Calculated properties

ωB97M-V/SMD//B3LYP-D4 run on Si nitride Si-N scission by HF (SiF3-NHSiH3 cluster, aqueous phase), 1 M etchant, no further explicit water, associative path (remark: this method missed its lab check; ωB97M-V's Si-N barriers are far below those from measured etch rates) finished: ΔG‡ component at 25 °C from the electronic energy in vacuum = 80.8 kJ/mol, continuum solvation term of the activation Gibbs energy ΔG‡ at 25 °C = -34.6 kJ/mol, zero-point energy contribution to the Gibbs free energy of activation at 25 °C = 5.3 kJ/mol, thermal enthalpy term in the activation free energy at 25 °C = -3.2 kJ/mol, −TΔ‡S (25 °C) = 34.0 kJ/mol
ωB97M-V/SMD//B3LYP-D4 run on cleavage of the Si–Si bond in the Si cluster model SiH2(SiH3)-SiH3 by HF in water, 2 extra explicit H2O, [etchant] = 1 M, associative pathway (remark: this method missed its lab check) finished: ΔG‡ component at 25 °C from the electronic energy in vacuum = 145.3 kJ/mol, continuum solvation term of the activation Gibbs energy ΔG‡ at 25 °C = -76.3 kJ/mol, zero-point energy contribution to the Gibbs free energy of activation at 25 °C = 3.4 kJ/mol, thermal enthalpy term in the activation free energy at 25 °C = -0.5 kJ/mol, −TΔ‡S (25 °C) = 48.3 kJ/mol